Calculated properties

DFT (r2SCAN) predicts that Ir2CoFe (space group I-4m2, no. 119) has an interband ε_2 at 3 eV of 22 and an interband ε_2 at 5 eV of 6.9.
r2SCAN+rVV10 predicts that In2As (space group P-3m1, no. 164) has an interband ε_2 at 3 eV of 19 and an interband ε_2 at 5 eV of 4.5.
DFT (r2SCAN) predicts that Ti3TaGe2C2 (space group P3m1) has an interband ε_2 at 3 eV of 15 and an interband ε_2 at 5 eV of 13.
DFT (r2SCAN) gives PtFeV2 (space group P4/mmm, no. 123) an interband ε_2 at 3 eV of 24 and an interband ε_2 at 5 eV of 9.7.
DFT (r2SCAN) predicts that Sn2In4Sr3 (space group C2/m, no. 12) has an interband ε_2 at 0.5 eV of 13, an interband ε_2 at 0.75 eV of 11, an interband ε_2 at 1 eV of 12, an interband ε_2 at 1.25 eV of 20, an interband ε_2 at 1.5 eV of 30 and an interband ε_2 at 2 eV of 28.
DFT (r2SCAN) gives RuNi2Nb2 (space group P4/mbm, no. 127) an interband ε_2 at 3 eV of 30 and an interband ε_2 at 5 eV of 11.
DFT (r2SCAN) gives Zr4CuSe8 (space group F-43m, no. 216) an interband ε_2 at 0.5 eV of 1.1, an interband ε_2 at 0.75 eV of 1.3, an interband ε_2 at 1 eV of 1.6, an interband ε_2 at 1.25 eV of 2.0, an interband ε_2 at 1.5 eV of 3.7 and an interband ε_2 at 2 eV of 13.
DFT (r2SCAN) gives BeW2B (space group Amm2, no. 38) an interband ε_2 at 3 eV of 15 and an interband ε_2 at 5 eV of 14.
DFT (r2SCAN) gives InZn2Pd4Zr (space group P4/mmm, no. 123) an interband ε_2 at 0.5 eV of 44, an interband ε_2 at 0.75 eV of 29, an interband ε_2 at 1 eV of 24, an interband ε_2 at 1.25 eV of 18, an interband ε_2 at 1.5 eV of 15 and an interband ε_2 at 2 eV of 11.
DFT (r2SCAN) gives Hf2Au2Zn15 (space group R-3m) an interband ε_2 at 3 eV of 23 and an interband ε_2 at 5 eV of 6.8.
DFT (r2SCAN) predicts that Ga2Pt8Sb (space group C2/m, no. 12) has an interband ε_2 at 0.5 eV of 79, an interband ε_2 at 0.75 eV of 51, an interband ε_2 at 1 eV of 37, an interband ε_2 at 1.25 eV of 32, an interband ε_2 at 1.5 eV of 27 and an interband ε_2 at 2 eV of 20.
DFT (r2SCAN) gives Ir2Mg5Y (space group Immm, no. 71) an interband ε_2 at 3 eV of 11 and an interband ε_2 at 5 eV of 3.5.
DFT (r2SCAN) gives Sn4Au2Ni (space group R-3m, no. 166) an interband ε_2 at 3 eV of 13 and an interband ε_2 at 5 eV of 4.8.
DFT (r2SCAN) gives Ga4Au2YSr (space group Amm2, no. 38) an interband ε_2 at 0.5 eV of 43, an interband ε_2 at 0.75 eV of 27, an interband ε_2 at 1 eV of 43, an interband ε_2 at 1.25 eV of 40, an interband ε_2 at 1.5 eV of 29 and an interband ε_2 at 2 eV of 21.
DFT (r2SCAN) gives SnSrBaGe (space group Amm2, no. 38) an interband ε_2 at 3 eV of 16 and an interband ε_2 at 5 eV of 5.4.
DFT (r2SCAN) gives Sc6GeTe2Se3 (space group C2/m, no. 12) an interband ε_2 at 0.5 eV of 50, an interband ε_2 at 0.75 eV of 24, an interband ε_2 at 1 eV of 9.6, an interband ε_2 at 1.25 eV of 6.2, an interband ε_2 at 1.5 eV of 6.4 and an interband ε_2 at 2 eV of 7.4.